When TaNb2P3 in Cm, No. 8 (-4.5% uniaxial strain along [010]) is calculated with DFT (PBEsol), the mean atomic volume is 15.3 Å3/atom.

When infinite-layer SrCuO2 is calculated with MACE-MPA-0 (machine-learned potential), the mean atomic volume is 13.6 Å3/atom.

When LuSeF in R-3m, No. 166 is calculated with DFT (PBEsol), the mean atomic volume is 19.6 Å3/atom.

When CdZnAsF in P-6m2, No. 187 (at 6 GPa) is calculated with DFT (r2SCAN), the mean atomic volume is 19.5 Å3/atom.

We ran DFT (PBEsol) on Co3PdSi4 in R3 (at 16 GPa) and found that its mean atomic volume is 10.7 Å3/atom.

When Re3Fe3Pt2 in Amm2 (-1.5% uniaxial strain along [001]) is calculated with PET-OMat-S (machine-learned potential), the mean atomic volume is 13.6 Å3/atom.

We ran PET-OMAD-S (machine-learned potential) on TiGe in P63/mmc (started as P63/mmc) and found that its mean atomic volume is 20.9 Å3/atom.

We ran PET-OMat-S (machine-learned potential) on TaVN2 in Pmm2, No. 25 and found that its mean atomic volume is 9.8 Å3/atom.